Calculated properties

At the DD-PBE0 on HSE06 geometries level, Os at an interstitial site in c-Si (charge +1, spin 1/2, about D2d symmetry, nucleus: Si with 4 Si at 2.35 to 2.36 Å, 4.5 Å from the atom with the most spin, mean of 8 alike) (remark: sensitive to the k-mesh; the isotropic part lacks core polarization) shows an isotropic ²⁹Si hyperfine coupling a of -4.61 MHz and an axial ²⁹Si hyperfine coupling b (A∥ = a + 2b) of -0.41 MHz.